- monoclinic InGaZnO4 (space group P2/m), Hg_Ga defect, with its cations ordered, net spin 1 μB at charge 0 and 0 μB at charge -1: HISS + one-dimensional multiphonon theory with HSE06 coupling (remark: such values missed their lab check badly, and real capture can be far faster) direct multiphonon capture cross-section at 300 K (electron capture at charge 0) 6.2e-21 cm²
- α-quartz SiO2 (space group P3_221), nearest-neighbor Cu_i–C_Si pair, in its lowest form at each charge: DD-r2SCAN (remark: the supercell may bias an open shell's anisotropy; not checked against measurements) lowest principal value of the elastic dipole (positive if it expands the crystal) (charge +2, Fermi level at the valence band top) -9.8 eV, middle principal value of the elastic dipole (positive if it expands the crystal) (charge +2, Fermi level at the valence band top) -5.9 eV, highest principal value of the elastic dipole (positive if it expands the crystal) (charge +2, Fermi level at the valence band top) 6.9 eV
- bare Ru(0001), band of the C-H stretch of CH bonded to two C and Ru (the higher in wavenumber of 2 such; 3 modes per cell) at the reacting site after the step aniline → NHPh* + H* (aniline dissociates at a bond to H), 1.0 nm² cell: r2SCAN+rVV10 (remark: the product may have lower forms) mean length of the stretching bonds 1.087 Å, Cartesian force constant between the bond's two atoms (along the bond) 31.9 eV/Å²